Computed values

r2SCAN+rVV10 gives TiNi5 (Cmmm) (-2% uniaxial strain along [001]) a calculated energy gap of 0.00 eV.

r²SCAN predicts that hexagonal Ni2GeSb (#187) (remark: doubtful) has a near-Fermi-level density of states (DOS, window half-width ≈ 0.2 eV) of 0.483 states/eV per atom.

r²SCAN predicts that trigonal beryllium mercury zinc sulfide (Be3Hg2ZnS6) (#156) (under biaxial strain of -1.2% in the (0001) plane) (remark: without LO-TO splitting) has a highest-frequency Γ mode without LO–TO splitting of 650 cm^-1.

HSE gives BaSn3O4 (P-62c) a calculated minimum direct band gap of 2.579 eV.

SCAN0 gives monoclinic ordered Mo0.25W0.75O3 (#6) ((001) plane strained biaxially by +1.6%, remaining dimensions unchanged) a calculated minimum direct band gap of 3.352 eV.

mBEEF gives monoclinic ordered BiTa0.5Nb0.5O4 (#3) a V/N of 13.5 Å³ per atom.

r²SCAN predicts that orthorhombic KTlSSe (#24) has a lowest zone-center optical phonon frequency (negative if imaginary) of 45.99 cm^-1.

MACE-MPA-0 (machine-learned potential) predicts that rhombohedral strontium carbonate (#160) ([1-100] axis strained uniaxially by +1%) has a strain energy of 0.428 meV/atom and an axial stress under uniaxial loading (tensile positive) of 1.005 GPa.